DFT (PBEsol) predicts that the Ta_U defect in AgBa3S6U (space group R-3c, rhombohedral) (1 out of 4) has a cell parameter a of 12.02 angstrom, a unit-cell edge length c of 13.67 angstrom, a doped-site bond distance d_avg, averaged over the 6 nearest neighbours of 2.460 angstrom and a ΔV/V (per-atom volumes) of -1.419 %.

r2SCAN meta-GGA predicts that Ta substituting for Hf in Cu2HfP2 (space group P-3m1) (1 in 6) has a cell parameter a of 3.765 angstrom, a unit-cell edge length c of 6.132 angstrom, a doped-site bond distance d_avg, averaged over the 6 nearest neighbours of 2.612 angstrom and a ΔV/V (per-atom volumes) of -0.943 %.